Crystal; Symmetry; Case; Theory; Remark; Result; experiment
LaCuOSe; P4/nmm; -2% biaxial strain in the (110) plane; DFT-PBE; -; E(ε) − E(0) 6.378 meV atom⁻¹; -
ordered MoS₁.₅Se₀.₅; #156; under biaxial strain of -3% in the (0001) plane; GFN1-xTB (tight binding); doubtful: it relaxed to a cell whose proportions differ from the given one's by over 8%; me* 0.95 m_0; -
LaTaO4; P-4m2; -; DFT-PBE; -; calculated bandgap 2.12 eV; -
Li₈GeO₆; #185; uniaxial strain ε = +1.5% along [11̄00]; DFT (LDA); -; average transverse strain -0.358 %; -
rock-salt lead monoselenide; #225; uniaxial strain ε = -0.8% along [110]; DFT-PBEsol; -; "D_calc 8.383 g cm⁻³; mean nearest-neighbour distance 3.047 Å; smallest first-neighbour distance of selenium 3.047 Å; longest Se bond length in the first coordination shell 3.053 Å; average transverse strain 0.261 %"; unstrained PbSe (Fm-3m): density 8.1 g/cm³ (300 K)
Cr₂As₂O₇; #12; -; DFT-r2SCAN; -; largest single-site spin moment (m_max) 3.710 μB; -
NiCu4Zn5; P4/mmm; +1.6% biaxial strain in the (001) plane; DFT-PBE; -; (001) out-of-plane strain -2.815 %; -
PtPd₅Ge₂Si; #6; uniaxial strain ε = +2% along [100]; DFT-PBE; -; "lattice parameter a 6.774 Å; unit-cell parameter b 3.480 Å; unit-cell parameter c 6.714 Å; D_calc 10.90 g cm⁻³; mean nearest-neighbour distance 2.503 Å; smallest first-neighbour distance of silicon 2.502 Å"; -
AsPN2Cl4; Cm; +1.5% uniaxial strain along [010]; PBE+D3(BJ); -; "longest As bond length in the first coordination shell 1.753 Å; average transverse strain -0.007 %"; -
AlB₅P₆; #8; uniaxial strain ε = +1.6% along [100]; GFN1-xTB (tight binding); -; calculated direct band gap 1.520 eV; -
NbSiC₂; #186; -; PET-MAD-S 1.6 (machine-learned potential); -; wavenumber of the lowest-lying optical phonon at the Brillouin zone centre (negative if imaginary) 93.46 cm⁻¹; -
Ir₇Ni; #12; under biaxial strain of +1.2% in the (100) plane; PET-OMat-S (machine-learned potential); -; "E(ε) − E(0) 8.006 meV atom⁻¹; direction-averaged in-plane stress σip (positive for tension) 7.364 GPa"; -